Computed values

the reaction CH3CH2I* → CH2CH2I* + H* on Mo(110) precovered with 10.7 F per nm², 1.12 nm² cell by r2SCAN+rVV10//rev-vdW-DF2 (remark: the same calculation in rev-vdW-DF2 missed its lab check on clean surfaces' barriers; the layer rearranges into a higher form than its reference, and a lower one may exist; an adsorbed state may be short-lived; the layer has a lower arrangement that the search missed; the barrier may be too high, as the path starts above the reactants' lowest state) -> reverse E_a relative to isolated adsorbed products 1.06 eV
reaction HCOOH* → CHOH* + O* on Ru(0001) precovered with 1.3 COD per nm², 1.59 nm² cell, cod: 1,5-cyclooctadiene by r2SCAN+rVV10//rev-vdW-DF2 (remark: the same calculation in rev-vdW-DF2 missed its lab check on clean surfaces' barriers; an adsorbed state may be short-lived) -> reverse E_a relative to isolated adsorbed products 1.24 eV
elementary step SiH₂I₂* → SiH₂I* + I* on tetragonal WSi₂(112) (Si termination) with CH₃ pre-adsorbed at 4.8 per nm², supercell area of 1.24 nm² by rev-vdW-DF2 (remark: this method missed its lab check on clean surfaces' barriers; the surface itself rearranges; the barrier may be too high, as the path starts above the reactants' lowest state; the layer rearranges into a higher form than its reference, and a lower one may exist) -> reverse E_a relative to isolated adsorbed products 1.37 eV
formation of SiHCl₂* and H* from SiH₂Cl₂* on the Co/Si-terminated CoSi(100) slab with CH₂CHCH₂ preadsorbed at a surface density of 3.4 nm⁻², supercell area of 1.17 nm² by r2SCAN+rVV10//rev-vdW-DF2 (remark: the same calculation in rev-vdW-DF2 missed its lab check on clean surfaces' barriers; the layer rearranges into a higher form than its reference, and a lower one may exist; the slab's lower magnetic state isn't used) -> reverse E_a relative to isolated adsorbed products 0.41 eV, E_a,app (from the gas-phase reactant) -1.13 eV, transition-state energy relative to that on the clean surface, both referenced to the gas phase 0.41 eV